With r2SCAN+rVV10, we obtain for the etch step (*O)3SiF + PF3(g) → (*O)2SiF2 + *OPF2 (PF3 breaking the Si-O back bond) on amorphous SiO₂ surface bearing 4.1 OH per square nanometer (Si site with initial bond lengths Si-F 1.58 Å and Si-O 1.60, 1.61, 1.63 Å, breaking the 1.63 Å bond, 1.45 nm² cell) (remark: one patch of a glass that a learned potential made; one site of one small amorphous model; the reference surface relaxed to a lower form; the surface is metastable, as it has a lower form; charges from the smooth valence density) a summed Bader partial charge of the atoms supplied by the gas (transition state) of -0.12 e and a total Bader charge of the gas-derived atoms in the adsorbed product state of -0.08 e.

With r2SCAN+rVV10, we obtain for the etch step SOCl2(g) → Cl (on 1 Si) + SOCl (on 1 N and 1 Si) (SOCl2 breaking its S-Cl bond) on bare β-Si3N4(0001) (1.50 nm² cell) (remark: the surface is metastable, as it has a lower form; charges from the smooth valence density) a total Bader charge of the gas-derived atoms in the adsorbed product state of -0.51 e.